DFT results

NbCu (101̄0) (space group No. 194), slab thickness = 10.3 Å by PBEsol => E_surf 1.32 J m-2
BaS₂ (100) (space group No. 65), slab thickness = 10.8 Å by PBEsol+D3 (remark: doubtful: it includes the strain energy of another functional's geometry) => E_surf 1.00 J m-2
ZrTiPt₂Si₂ (100) (space group No. 31), slab thickness = 3.9 Å by PBE => E_surf 2.04 J m-2
PtAg (space group P-6m2), (11-20) surface, 4.2 Å film by PBE => E_surf 1.45 J m-2